Y₂B₃C₂ in Cmmm / r²SCAN / average Bader charge of Y 1.75 e / average Bader charge of B 0.64 e / average Bader charge of C -2.70 e
Ag2CoV2S6 in C2/m / r²SCAN / local magnetic moment on Co 0.20 μ_B / local magnetic moment on V 1.35 μ_B
MgCr₅S₈ in I4̄m2 / r²SCAN / electron DOS effective mass 1.0 m0 / effective density of states at the conduction band edge at 300 K 2.6e+19 cm⁻³ / energy difference from the first conduction band to the next with the same spin 0.65 eV / spin splitting between the conduction band edges 0.80 eV / hole effective mass mp* 2.3 m0 / hole DOS effective mass 3.6 m0
CsBa₂Cr₂F₁₁ in I4/mmm / r2SCAN+U / number of 2p electrons per fluorine atom in filled states 5.7 / VBM-referenced center of mass of the occupied F 2p partial DOS -3.41 eV
C₃₀H₂₆N₁₂S₂ in P1̄ / HSE06 / calculated smallest direct band-gap energy Eg,dir 1.17 eV / calculated band gap including spin-orbit coupling 1.16 eV
LiPuZrS₄ in Imma / r²SCAN / EFG Vzz (Li) 0.02 ×10²¹ V/m² / EFG Vzz (Zr) -3.20 ×10²¹ V/m² / EFG asymmetry parameter η at the Zr site 0.40 / Zr quadrupolar coupling magnitude 13.6 MHz / highest Zr NQR frequency 3.96 MHz
Cs₃Ce₂AgS₆ in C2/m / r2SCAN + SOC / magnitude of the valence-band spin splitting 0.00 meV / valence-band spin-splitting coefficient α 0.00 eV Å / conduction-band spin splitting Δc 0.00 meV / coefficient α of the linear-in-k spin splitting in the conduction band 0.00 eV Å
ScMnRu₂ in P4/mmm / r²SCAN (remark: metallic, and in good metals electrons carry most of the heat) / bulk-to-shear modulus ratio 1.96 / longitudinal elastic wave velocity (vl) 5.78 km/s / transverse speed of sound 3.19 km/s / average speed of sound 3.55 km/s / θD 431 K / glass limit of κ_lat 1.1 W m⁻¹ K⁻¹
Y₂ZnInAl in P2₁/m / r²SCAN / stiffness matrix element C11 91.1 GPa / stiffness matrix element C12 50.0 GPa / stiffness matrix element C13 52.6 GPa / stiffness matrix element C22 118 GPa / stiffness matrix element C23 43.6 GPa / stiffness matrix element C33 97.8 GPa
Zr₃SnS in Pnma / r²SCAN / rigidity modulus 61.2 GPa / Young's modulus of elasticity 157 GPa / Poisson ratio (ν) 0.29 / ρ_calc 6.79 g/cc / hydrostatic bulk modulus 123 GPa / elastic anisotropy (universal index) 0.58
CoNiPt₁₄ in Amm2 / r²SCAN / DOS at the Fermi level (SOC included) 1.27 per eV per atom / E_coh with spin-orbit coupling 5.09 eV/atom
CuAuSeS3 in P21/m / r²SCAN / first-order pressure coefficient of the electronic gap -54.7 meV/GPa / calculated band gap volume deformation potential 1.93 eV / calculated change in the smallest direct energy gap per unit volumetric strain 0.43 eV / hydrostatic bulk modulus 35.2 GPa
Ca2MgCu3 in P63/mmc / r²SCAN / density of states at the Fermi level 0.61 per eV per atom
Pd₁₂In₃Sb in P4/mmm / HSE06 / calculated bandgap 0.00 eV
Rb₂USe₃ in C2/m / r2SCAN+rVV10 / average volume per atom 33.1 Å^3/atom
Bi₂In₄S₉ in P2₁/m / r2SCAN+rVV10 / rigidity modulus 21.9 GPa / Young's modulus of elasticity 55.2 GPa / Poisson ratio (ν) 0.26 / ρ_calc 5.50 g/cc / hydrostatic bulk modulus 36.0 GPa / elastic anisotropy (universal index) 0.59